First-principles data

Calculations on YAuGa6 in P4/mmm with r²SCAN yield a lightness (L*) of 83, an a* coordinate in CIELAB color space of 1, a CIELAB b* of -2 and a C* (CIELAB color) of 2. Calculations on Sc5ZrN6 in C2/m with r²SCAN yield a scandium 3d occupation number per atom of 1.5, an E_F-referenced center of mass of the occupied Sc 3d partial DOS of -3.90 eV, a zirconium 4d occupation number per atom of 2.2, an E_F-referenced center of mass of the occupied Zr 4d partial DOS of -4.43 eV, a nitrogen 2p occupation number per atom of 4.2 and an E_F-referenced center of mass of the occupied N 2p partial DOS of -4.03 eV.